DFT results

r2SCAN with HSE06 band edges predicts that O vacancy in Ba4Hf3O10 (space group I4/mmm) (site 4e at 0 0 0.07) (remark: further charges may be stable) has a ZPL position for hole capture by a center of charge +1 of 3.33 eV, a reorganization energy for hole capture by the q = +1 defect of 0.90 eV, a mean phonon energy ħω for hole capture at q = +1 of 53 meV, a lower bound on the Huang–Rhys factor S for hole capture in charge state +1 of 17.1, a classical nonradiative hole-trapping barrier (defect charge +1 before capture) of 1.63 eV and an emission peak energy for radiative hole capture in charge state +1 of 2.43 eV.
r2SCAN+rVV10 predicts that a (111)-oriented Cr$_{2}$AgTe$_{4}$ surface (space group Fd-3m) (half a layer of Cr termination above Ag) has a local magnetic moment of the topmost Cr atoms of 3.60 Bohr magnetons.
r²SCAN gives a (001)-oriented ThCr2Si2-type Co$_{2}$BaAs$_{2}$ surface (half a layer of Ba termination above As) a local magnetic moment of the topmost Co atoms of 1.20 Bohr magnetons.
r2SCAN+rVV10 predicts that a (0001)-oriented Y$_{8}$C$_{3}$N surface (space group R-3m) (4 Y termination above C$_{3}$N) has a work of cleavage of 119.7 meV/Å^2 and an azimuthally averaged tensile surface stress of 0.4 N/m.